Calculated properties

Compound & Symmetry & Case & Functional & Remark & Result \\
\hline
asymmetric 50.1° grain boundary (2 -3 0)/(-2 8 -7) (Σ39) in fcc Rh & - & - & PBEsol + Landauer transport & the same calculation in r2SCAN missed its lab check; a form of nearly equal energy has another resistance & specific resistance 0.444 fΩ m²; mean electron reflection probability (incident from the (2 -3 0) grain) 51.1 %; mean electron reflection probability (incident from the (-2 8 -7) grain) 50.2 %; Landauer conductance per area 1.139 ×10¹⁵ S/m² \\
hydroxyl-covered monoclinic HfO$_{2}$(-111) with OH densities of 2.3 nm⁻² (terminal) and 2.3 nm⁻² (bridging) & - & C atom (bonded to O and Ru; one of 3 alike) of intact adsorbed tricarbonyl(2,3-dimethylbutadiene)ruthenium, 0.76 nm⁻² coverage & r²SCAN on r²SCAN+rVV10 geometries & - & Bader charge of C (ground state) 0.96 e; range of the initial-state C 1s shifts over the like atoms (highest less lowest) 0.26 eV \\
α-quartz SiO$_{2}$ & - & C–vacancy complex (C$_{Si}$–V$_{Si}$), charge -3, spin 1/2, about C1 symmetry, nucleus: O with 1 Si at 1.60 Å, with the most spin & DD-PBE0 on HSE06 geometries & HSE06, which gave the structure, may spread the hole too far & isotropic ¹⁷O hyperfine coupling a -98.3 MHz; axial ¹⁷O hyperfine coupling b (A∥ = a + 2b) -106 MHz; quadrupole coupling eQVzz/h of ¹⁷O -11.4 MHz; net spin on the atom (in its Voronoi cell) 0.685 electrons \\
Se-site Ag in free-standing 2H-MoSe$_{2}$ single layer & - & - & HSE & a lower bound, as the guest's own compounds aren't counted; not checked against measurements & formation energy when neutral (Mo-rich, with Ag from fcc Ag) 1.91 eV; formation energy when neutral (Se-rich, with Ag from fcc Ag) 3.06 eV \\
near-interface oxygen vacancy in a-HfO$_{2}$/a-InGaZnO$_{4}$ & - & 1.8 Å from interface 1 in a-HfO$_{2}$, coordinated by 3 Hf & HISS & one site in one model; one charge is only metastable; a charge may be bound only by the small cell; a lower structure may be missing; the same calculation in HSE06 missed its lab check & transition level above valence band of amorphous InGaZnO4 (+2/0) 4.67 eV \\
HF-mediated Y–O bond scission in the Y$_{2}$O$_{3}$ model cluster YF$_{2}$(H$_{2}$O)-OY(OH)$_{2}$(H$_{2}$O) in water & - & 3 additional explicit water molecules, 1 M etchant, pathway in which the metal first binds the incoming group & r²SCAN-D4/SMD//B3LYP-D4 & this method missed its lab check; the metal has fewer neighbors than in many solids, so may react far more easily than its film; the metal may hold too few waters; ωB97M-V's barriers on metals are below measured ones; forms with a further bridge, which can be much lower, were left out & Gibbs energy barrier at 25 °C (largest rise from the reactants or any minimum reached first) 39.3 kJ/mol; log10 of the Eyring rate per bond in s⁻¹ (25 °C, 1 mol/L of etchant) 5.9 \\
adsorbate-free Si(001)-(2x1) & - & band of the Si-P stretch of PH2 bonded to Si (mixed with the motion of the slab's own bonds; one mode per cell) at the reacting site after the step PH3(g) → PH2* + H* (at the two atoms of one dimer (bare Si and bare Ge)), lateral cell size 2.4 nm² & r²SCAN+rVV10 & the product may have lower forms & harmonic wavenumber 465 cm-1 \\
otherwise clean Si(001)-2×1 & - & reaction SiH2Cl* → SiH2* + Cl* (decomposition of an adsorbed fragment; the group's Cl moves to a surface Si atom that is three or more bonds from its site, and its Si atom bonds to a surface Si atom that is two bonds from its site) at the two atoms of one dimer (Ge-SiH2Cl and Ge-Cl), 2.36 nm² cell & r²SCAN+rVV10 & this method missed its lab check on barriers; a state with two lone dangling bonds may have a lower, spin-polarized form & activation barrier 0.62 eV; reverse barrier 1.33 eV \\
2H-AlN & - & Ge at the Al position, lowest-energy configuration for each charge state & HSE & not checked against measurements & change in formation energy at a hydrostatic volume change of -1.5% (charge +1, Fermi level at the valence band top) 13 meV; change in formation energy at a hydrostatic volume change of +1.5% (charge +1, Fermi level at the valence band top) -11 meV; change in formation energy at -2% biaxial strain in the (001) plane (charge +1, Fermi level at the valence band top) -173 meV; change in formation energy at +2% biaxial strain in the (001) plane (charge +1, Fermi level at the valence band top) 191 meV; change in formation energy at -1% strain under uniaxial stress along [100] (charge +1, Fermi level at the valence band top) -36 meV; change in formation energy at +1% strain under uniaxial stress along [100] (charge +1, Fermi level at the valence band top) 36 meV \\
gas-phase dissociative electron attachment e⁻ + Te(SiMe3)F → TeF + SiMe3⁻ & - & - & ωB97M-V//ωB97X-D3(BJ) & not checked against measurements & thermochemical threshold energy at 0 K 1.95 eV \\
N(CH$_{3}$)$_{3}$ adsorbed on δ-Ni$_{2}$Si(100) (b < a < c setting) with Ni termination & - & - & RPBE//rev-vdW-DF2 & the same calculation in rev-vdW-DF2 missed its lab check & adsorption energy (negative if bound) -0.58 eV; formation energy (against CH4(g), NH3(g) and H2(g)) 2.59 eV \\
one Sn atom on a perfect, vacancy-free 1H-MoTe$_{2}$ ML sheet (freestanding) & - & - & r²SCAN+rVV10 & this method missed its lab check; a lower state that displaces an atom of the sheet isn't counted & binding energy (at its deepest site, against the free atom, positive if bound) 1.20 eV; energy relative to bulk Sn (at its deepest site) 2.19 eV \\
second intermediate in the aqueous cleavage of the Sn-O bond of Sn(OH)3-OSn(OH)3 (a cluster model of SnO2) by F⁻ & - & 1 further explicit water, etchant at 1 mol/L, a path on which the metal first binds the new group; at this point: with the bond whole and a new group other than water on the metal & ωB97M-V/SMD//B3LYP-D4 & - & Sn-O Wiberg bond order (bond to the leaving group) 0.41; intrinsic atomic orbital charge on the central Sn 2.02 e; intrinsic atomic orbital charge on the leaving O -0.87 e; Sn-F Wiberg bond order (new bond) 0.46 \\
Cu segregated at the Σ7 (321)[-111] symmetric tilt grain boundary in fcc Al & - & interstitial site of lowest energy, 1 impurity atom per 1.19 nm² & r²SCAN & this method missed its lab check & segregation energy from a substitutional site in bulk Al (negative if bound) -0.33 eV \\
AlHCl₂* dissociation to AlCl₂* + H* at the (110) surface of tungsten & - & - & rev-vdW-DF2 & this method missed its lab check; the top lies below the separated reactants or products & activation barrier from the adsorbed reactant 0.09 eV; energy of the transition state relative to the gas-phase reactant -2.89 eV \\
Ta(110) with one Ta atom 2.2 Å below the surface replaced by Ag & - & - & rev-vdW-DF2 & - & height of Ag above the clean surface's top atoms -2.32 Å; displacement of Ag from the lattice site 0.08 Å; distance from Ag to the nearest Ta 2.86 Å; Bader charge of Ag -0.87 e; largest displacement of a host atom 0.07 Å \\
(001) silicon with HfO$_{2}$ over a nitrogen-containing SiO$_{2}$ interlayer & - & mean line of the regular O atoms inside the amorphous SiO2 on the channel's lower face in a stack & HSE06 ΔSCF & one small model of the interface; includes this model's interface dipole & core-level O 1s binding energy (from the valence band maximum of Si, calibrated to one measured line) 532.06 eV \\
amorphous HfO2 on amorphous InGaZn4O7 & - & O vacancy with 2 N in place of 2 O beside it (charge +2; 0.8 Å into the amorphous InGaZn4O7 from the interface; nearest its centre are N at 0.4 Å, N at 1.1 Å and Hf at 2.0 Å) in a stack & PBEsol on HSE06 geometries & atoms' shifts narrowly missed their lab check; one small model of the interface; includes a wider rearrangement of the stack; atoms move off their sites & initial-state Hf 4f binding-energy shift caused by the defect (one atom 2.0 Å from the defect's centre) -0.04 eV; initial-state Zn 2p binding-energy shift caused by the defect (one atom 2.1 Å from the defect's centre) 0.31 eV; initial-state Ga 2p binding-energy shift caused by the defect (one atom 2.1 Å from the defect's centre) 0.37 eV; initial-state Zn 2p binding-energy shift caused by the defect (one atom 2.5 Å from the defect's centre) 0.24 eV; initial-state Zn 2p binding-energy shift caused by the defect (one atom 2.7 Å from the defect's centre) 0.48 eV; initial-state O 1s binding-energy shift caused by the defect (one atom 2.9 Å from the defect's centre, the lower in value of 2 sorts there) -0.05 eV \\
solid Mo4F20 & - & molecular crystal, space group C2/m, 1 formula unit per primitive cell & rev-vdW-DF2 & the crystal's vibrations may need more k-points & lowest optical phonon wavenumber at Γ 38 cm-1 \\
amorphous InGaZnO_x (In/Ga/Zn molar ratio 1/2/1) & - & O atom (bonded to 1 In and 3 Ga at 1.87 to 2.60 Å), quenched sample no. 2, free of defects & r²SCAN & such values missed their lab check; a learned potential made the glass & quadrupole coupling C_Q of ¹⁷O 5.10 MHz; field-gradient asymmetry η 0.04 \\
gaseous POF3 & - & name: phosphoryl fluoride & ωB97M-V//ωB97X-D3(BJ) & - & change in the cation's energy on relaxing from the neutral's geometry -0.90 eV \\
gas-phase dissociative ionization e⁻ + SiHMe2Cl → SiMe2Cl + H⁺ + 2 e⁻ & - & - & ωB97M-V//ωB97X-D3(BJ) & not checked against measurements & thermochemical threshold energy at 0 K 17.46 eV \\
bare Co(0001) & - & C atom (in C4H10Al; bonded to 2 H, C and Al; C-C 1.53 Å, C-Al 2.03 Å) of reacted AlEt3 (split into C4H10Al (on Co) and C2H5 (on Co)), coverage 1.19 per nm² & r²SCAN on r²SCAN+rVV10 geometries & other products may be lower & Bader charge of C (ground state) -0.65 e; Bader charge of C (with the core hole, counting its charge) -1.30 e; adsorbate's gain of Bader electrons with the core hole (which overstates the charge transfer) 0.64 \\
asymmetric 61.9° grain boundary (1 -5 5)/(-7 -1 1) (Σ17) in L12 Al3Lu & - & - & r²SCAN + Landauer transport & this method missed its lab check on pure metals' clean boundaries; may depend on the cell's size & specific resistance 1.78 fΩ m²; mean electron reflection probability (incident from the (1 -5 5) grain) 50.1 %; mean electron reflection probability (incident from the (-7 -1 1) grain) 50.7 %; Landauer conductance per area 0.2825 ×10¹⁵ S/m² \\
H at the coincidence interface of Cu(111) with β-Si3N4(0001) & - & one solute atom per 0.50 nm², matched at 9:1 surface cells, rotated by 0°, Si3N4 strained by -0.3% and -0.3% & r²SCAN & not checked against measurements; an idealized interface, with no sites tried inside the Si3N4; the fracture surfaces are metastable; the conductor would break within itself first & free-surface segregation energy from an interstitial site in bulk Cu (negative if bound) (solute on the Cu fracture surface) -0.98 eV \\
Al vacancy on Al/Lu-terminated C15 Al2Lu(110) & - & unreconstructed surface, lowest-energy termination & r²SCAN + transition-state theory with r²SCAN vibrations & this method missed its lab check on pure metals' adatoms; its lowest form is Al vacancy plus Al on Lu's site plus Lu on Al's site; uses lower magnetic states in which it wasn't relaxed; a lower electronic state may exist; this ideal face wouldn't be stable in equilibrium & log10 of the defect's own diffusion coefficient in cm²/s at 300 °C (along [-110]) -11.5; log10 of the surface mass-transport diffusivity δD in cm³/s at 100 °C (along [-110], stoichiometric crystal) -33.2; log10 of the surface mass-transport diffusivity δD in cm³/s at 300 °C (along [-110], stoichiometric crystal) -24.8; log10 of the surface mass-transport diffusivity δD in cm³/s at 400 °C (along [-110], stoichiometric crystal) -22.5 \\
the aqueous cleavage of the Si-O bond of Si(OH)F2-OSiH3 (a cluster model of SiO2) by H2PO4⁻ & - & 3 further explicit waters, etchant at 1 mol/L, associative path & PBE0-D3(BJ)/SMD//B3LYP-D4 & this method missed its lab check & Gibbs energy of the reactant complex relative to the separated reactants (25 °C) -0.7 kJ/mol; Gibbs energy of the first transition state relative to the separated reactants (Si-O forms, 25 °C) 9.4 kJ/mol; Gibbs energy of the intermediate relative to the separated reactants (adduct, 25 °C) 1.4 kJ/mol; Gibbs energy of the second transition state relative to the separated reactants (Si-O breaks and H transfer, 25 °C) 32.3 kJ/mol; Gibbs energy of the product complex relative to the separated reactants (25 °C) 5.9 kJ/mol \\
O vacancy with one H inside, in amorphous InGaO (cation ratio In:Ga = 1:1) & - & avg. over sites & r²SCAN + transition-state theory & a learned potential made the glass; not checked against measurements; in r2SCAN it would probably ionise first at some sites & log10 of the lowest-barrier hop's rate per second (charge +1, H moves among the metals, at 100 °C) -7.5; log10 of the lowest-barrier hop's rate per second (charge +1, H moves among the metals, at 250 °C) -1.5; log10 of the lowest-barrier hop's rate per second (charge +1, H moves among the metals, at 400 °C) 1.3 \\
Li$_{2}$PtIn & F-43m & - & RPBE + Boltzmann transport & the same calculation in r2SCAN missed its lab check & electron mean free path at 295 K, as ρλ over the phonon-limited resistivity 9.40 nm; current-weighted electron mean free path at 295 K 10.0 nm \\
Si dangling bond (backed by two Si and one Ge) with added Cl near the interface of HfO2/SiO2 on Si0.75Ge0.25(001) strained to Si & - & 0.5 Å into the Si$_{0.75}$Ge$_{0.25}$ from interface 1, its upper (001) face against SiO$_{2}$ & HSE & one site in one model; the site was built around H, so may be tight; a lower structure may be missing; not checked against measurements & binding energy (positive if bound) relative to a free Cl atom (charge 0 before and after) 4.04 eV; binding energy (positive if bound) relative to a free Cl atom (Fermi level at the VBM of Si0.75Ge0.25) 4.04 eV; binding energy (positive if bound) relative to a free Cl atom (Fermi level at mid-gap of Si0.75Ge0.25) 4.04 eV; binding energy (positive if bound) relative to a free Cl atom (Fermi level at the CBM of Si0.75Ge0.25) 3.70 eV \\
gas-phase dissociative electron attachment e⁻ + GeCl3(OiPr) → GeCl2(OiPr)⁻ + Cl & - & - & r²SCAN-D4//ωB97X-D3(BJ) & not checked against measurements & thermochemical threshold energy at 0 K 0.39 eV \\
amorphous InGaZnO_x (In/Ga/Zn molar ratio 4/2/3) & - & O atom (neighbours Zn at 1.98 Å (which has 4 O), Zn at 2.03 Å (4 O), In at 2.15 Å (5 O), In at 2.28 Å (4 O); 2.82 Å from the defect) at an O vacancy (charge 0; the missing O was bonded to 2 In and 2 Zn; nearest metals In at 2.1 Å, Zn at 2.1 Å, Zn at 2.6 Å, In at 3.2 Å and In at 3.5 Å) & HSE06 ΔSCF on r²SCAN geometries & not checked against measurements; a learned potential made the glass; it may ionize in a larger cell; includes a lasting rearrangement of the glass & core-level O 1s binding-energy shift (relative to its element's mean in the defect-free film) -0.22 eV \\